First-principles data

TaVMoIr (space group F-43m, no. 216)
functional: HSE06
minimum optical phonon frequency ω_min at the Γ point (imaginary modes negative): 119.5 cm⁻¹